DFT-LDA gives an aluminum-for-germanium substitution (site 1 of 2) in GeSi2N4 (Pm) (site fraction 1/4) (remark: doubtful: the moment doesn't fit the electron count, so bands are partly filled on this k-mesh) a total spin magnetic moment of the cell of 0.614 Bohr magnetons and a maximum local spin moment of 0.180 Bohr magnetons.
r2SCAN meta-GGA gives an arsenic-for-carbon substitution (site 3 of 10) in TiSiC2 (Cm) (site fraction 1/20) a total spin magnetic moment of the cell of 1 Bohr magnetons and a maximum local spin moment of 0.110 Bohr magnetons.
GGA-PBEsol gives a chlorine-for-oxygen substitution in TiO2-II (site fraction 1/16) a total spin magnetic moment of the cell of 0.954 Bohr magnetons and a maximum local spin moment of 0.179 Bohr magnetons.
GGA-PBEsol gives neutral lithium on the tantalum site in Li3TaO4 (Pmn2_1) (simulation box of 32 atoms) a total spin magnetic moment of the cell of 4 Bohr magnetons and a maximum local spin moment of 1.101 Bohr magnetons.
HSE06 hybrid DFT gives a copper-for-palladium substitution in Cs4PdPtC4 (P-3m1) (site fraction 1/4) (remark: doubtful) a total spin magnetic moment of the cell of 1 Bohr magnetons.
r2SCAN meta-GGA predicts that Si substituting for B in Mg3BN3 (P63/mmc) (1 in 8) has a total spin magnetic moment of the cell of 1 Bohr magnetons and a maximum local spin moment of 0.125 Bohr magnetons.
PBEsol+U gives V substituting for Ti (site 1 of 3) in SrPb2Ti3O9 (P4mm) (16.7% V) a total spin magnetic moment of the cell of 1 Bohr magnetons and a maximum local spin moment of 0.948 Bohr magnetons.
GGA-PBEsol gives a neutral vacancy on the oxygen sublattice (site 2 of 4) in ordered Zr0.25Ti0.75O2 (P2/m) (simulation box of 48 atoms) a total spin magnetic moment of the cell of 2 Bohr magnetons and a maximum local spin moment of 0.174 Bohr magnetons.
PBE+D3(BJ) predicts that an oxygen-for-chlorine substitution in beta-HfNCl (12.5% O-doped, at a (0001) biaxial strain of +1.6% (ordered structure's axes)) has a total spin magnetic moment of the cell of 1 Bohr magnetons and a maximum local spin moment of 0.304 Bohr magnetons.
DFT-LDA gives a neutral P vacancy in Co2P (I4/mmm) (under +1.5% of biaxial strain in the (001) plane, 24-atom cell) a total spin magnetic moment of the cell of 2.67 Bohr magnetons and a maximum local spin moment of 0.299 Bohr magnetons.
GGA-PBE gives an arsenic-for-selenium substitution (next to 1 Mg and 3 Zn) in ordered Mg0.5Zn0.5Se (P3m1) (site fraction 1/18) (remark: doubtful) a total spin magnetic moment of the cell of 0.310 Bohr magnetons and a maximum local spin moment of 0.059 Bohr magnetons.
PBE+D3(BJ) predicts that a neutral vacancy on the gallium sublattice in ordered In0.75Ga0.25Se (P3m1) (simulation box of 32 atoms) (remark: doubtful: the moment doesn't fit the electron count, so bands are partly filled on this k-mesh) has a total spin magnetic moment of the cell of 0.772 Bohr magnetons and a maximum local spin moment of 0.049 Bohr magnetons.